DFT results

Q: What does DFT-HSE06 give for Zr_{Fe} in iron monoboride (FeB) (Cmcm, No. 63) (1 of 12 replaced)?
A: The electronic density of states near the Fermi level (within about 0.4 eV) is 0.226 states/eV per atom, the electron spin polarization in an energy window around EF is -22.80 %, the total spin moment ms of the cell is 30.42 Bohr magnetons and the largest on-site spin moment is 3.037 Bohr magnetons.

Q: What does DFT-r2SCAN give for Hf substituting for Ca (site 2 of 3) in Ca5AuSi2 (Fmmm) (1 in 20)?
A: The electronic density of states near the Fermi level (within about 0.4 eV) is 0.529 states/eV per atom.

Q: What does DFT-HSE06 give for neutral Vac_{F} in NaSrRhF6 (P312, No. 149) (27 atoms per supercell)?
A: The largest atomic shift in the host crystal is 0.361 Å.

Task: estimate the DFT-PBEsol result for Pd4Ni2Si7Ge (Cm).
Answer: electronic density of states near the Fermi level (within about 0.4 eV) 0.316 states/eV per atom

Q: What does DFT-HSE06 give for neutral Vac_{Ca} in Ca2LaAgF8 (I4/mmm, No. 139) (24-atom supercell, referenced to the pure elements) (remark: doubtful: it includes the strain energy of another functional's geometry)?
A: The E_form is 10.84 eV.

Task: estimate the DFT-PBEsol result for neutral Vac_{Al} (8-fold site) in NiRh2Al3 (P-3m1, No. 164) (36 atoms per supercell).
Answer: electronic density of states near the Fermi level (within about 0.4 eV) 0.493 states/eV per atom

Q: What does PET-OMat-S (machine-learned potential) give for Ca4S3 (R-3m, No. 166)?
A: The isotropic shear modulus μ (Hill approximation) is 27.55 GPa, the VRH Young's modulus is 67.56 GPa, the C11 is 81.21 GPa, the C12 is 22.77 GPa, the C13 is 20.70 GPa and the C33 is 79.15 GPa.

Task: estimate the DFT-r2SCAN result for As_{Si} (site 3 of 5) in NbW4Si10 (I4/mmm, No. 139) (x_As = 10%).
Answer: electronic density of states near the Fermi level (within about 0.4 eV) 0.209 states/eV per atom

Q: What does r²SCAN+rVV10 give for ScTi2Ir9 (P4/mmm)?
A: The electronic density of states near the Fermi level (within about 0.4 eV) is 0.799 states/eV per atom.

Task: estimate the DFT-PBEsol result for Si substituting for Ga (next to 4 Ir) in Ir2RhGa6 (P-3m1) (1 in 24).
Answer: electronic density of states near the Fermi level (within about 0.4 eV) 0.425 states/eV per atom

Task: estimate the GW (G0W0@r²SCAN) result for Mo2SSeTe2 (C2/m).
Answer: calculated band gap 0.76 eV

Q: What does r²SCAN+rVV10 give for Bi_{Hf} in HfSe (I41md, No. 109) (1 of 18 replaced) (remark: doubtful: the moment doesn't fit the electron count, so bands are partly filled on this k-mesh)?
A: The total spin moment ms of the cell is 0.631 Bohr magnetons and the largest on-site spin moment is 0.071 Bohr magnetons.

Q: What does r²SCAN+rVV10 give for CoAg (P-3m1, No. 164)?
A: The magnetic moment is 0.94 μ_B/atom.

Task: estimate the PET-MAD-S 1.6+D3(BJ) (machine-learned potential) result for Be2Zn2TeSe3 (Pm).
Answer: isotropic shear modulus μ (Hill approximation) 36.86 GPa, VRH Young's modulus 92.94 GPa, max. Γ phonon freq. (computed cell) 506.5 cm-1, alloy formation enthalpy from the Pmc21 parent compounds BeZnTe2 and BeZnSe2 34.67 meV per atom, Poisson's ratio νH in the Hill approximation 0.261 and longitudinal wave velocity of the polycrystalline aggregate 4.718 km s⁻¹

Q: What does DFT-PBEsol give for the In2AsSb (1 0 0) surface (P4/nmm, No. 129) (8.5 Å thick layer)?
A: The mean distance to the closest neighbouring atom is 2.799 Å, the z_max − z_min of the slab's atomic positions is 6.322 Å and the minimum distance between any two atoms is 2.632 Å.

Task: estimate the DFT-r2SCAN result for Mg3RhAl3Si2 (P-62m, No. 189).
Answer: a 6.660 Å, c 3.970 Å, density 3.408 g/cm3, mean distance to the closest neighbouring atom 2.612 Å and minimum distance between any two atoms 2.567 Å